DFT results

- BaRuP (P4/nmm), (101) slab, 3.7 Å film: MACE-MPA-0 (machine-learned potential) surface energy per unit area 0.72 J m⁻²
- K₂SnSe₃ (P1̄), neutral V_K (6-fold site), 36-atom cell, from the pure elements: HSE06 E_f 3.65 eV
- V₂TaNbO₈ (Immm): GGA-PBEsol bulk modulus B 227 GPa
- CsK3H4S2Se2 (P1): MS-B86bl average volume per atom 30.3 Å3/atom
- W2O3I4 (C2/m): PBEsol0 theoretical energy band gap 0.69 eV
- CaPb₂Te₃ (P3̄m1): LDA harmonic mean of the directional hole effective masses 0.181 mₑ
- MgSc₃Ru₂ (P4/mmm), Pt_Ru, 1 in 8: HSE12 density of electronic states g(E) within roughly 0.4 eV on either side of the Fermi level 0.362 states/eV per atom
- CaAu2 (Imma): vdW-DF-cx density of electronic states g(E) within roughly 0.4 eV on either side of the Fermi level 0.328 states/eV per atom